When the (100) surface of LuCuO3 (space group Pnma) (9.1 Å film) is calculated with DFT-HSE06, the calculated E_gap is 1.76 eV.
When a (100)-oriented monoclinic InCu3Au4Sn4 surface (space group C2/m, #12) (film 6.6 angstroms in thickness) is calculated with DFT-PBEsol, the calculated E_gap is 0.00 eV.
We ran MACE-MPA-0 (machine-learned potential) on Co4Sb4Te3S (space group P1) and found that its enthalpy of formation is -0.23 eV/atom.
We ran DFT-HSE06 on a neutral C vacancy in rhombohedral Sc3C (space group R-3m, #166) (36-atom host supercell) and found that its D(E) averaged from about 0.4 eV below to about 0.4 eV above EF is 0.881 states/eV per atom.
We ran PET-OMat-S (machine-learned potential) on a (010)-oriented orthorhombic Ag2SnTiS4 surface (space group Pmn21, #31) (film 13.1 angstroms in thickness) and found that its surface formation energy is 0.12 J m-2.
We ran PBE0 on monoclinic Mg6W3O14N (space group Cm, #8) (short dopant–dopant distance) and found that its calculated widest gap in the density of states around EF is 2.638 eV and its calculated highest occupied to lowest unoccupied eigenvalue gap is 2.638 eV.
We ran DFT-r2SCAN on tetragonal BaPtSnGe2 (space group I4mm, #107) and found that its D(E) averaged from about 0.4 eV below to about 0.4 eV above EF is 0.349 states/eV per atom.
When a P-on-O substitution (14-fold site) in orthorhombic La3SiN3O2 (space group Fmm2, #42) (1/8 substitution) is calculated with DFT (LDA) (remark: doubtful: the moment doesn't fit the electron count, so bands are partly filled on this k-mesh), the calculated widest gap in the density of states around EF is 1.652 eV and the calculated highest occupied to lowest unoccupied eigenvalue gap is 0.000 eV.
When rhombohedral Sc3Hf5P8 (space group R-3m, #166) is calculated with PET-OMat-S (machine-learned potential), the polycrystalline shear modulus in the Voigt-Reuss-Hill approximation is 74.37 GPa, the VRH Young's modulus is 186.0 GPa, the c11 is 218.4 GPa, the c12 is 62.90 GPa, the c13 is 90.82 GPa and the c33 is 190.9 GPa.
When a (10-10)-oriented hexagonal La6RhSn2 surface (space group P-62m, #189) (film 14.7 angstroms in thickness) is calculated with r2SCAN+D3(BJ)-ATM+SOC (remark: doubtful: it includes the strain energy of another functional's geometry), the surface formation energy is 0.97 J m-2.
When Cu substituting for Ni (16-fold site) in TaNi5 (space group F-43m) (1 in 20) is calculated with DFT (LDA) (remark: doubtful: it includes the strain energy of another functional's geometry), the substitution energy E_sub is 0.08 eV.
We ran r2SCAN+rVV10 on Sb substituting for Se (site 2 of 2) in Zn8S3Se2Te3 (space group Pm) (1 in 4) and found that its substitution energy E_sub is 2.18 eV.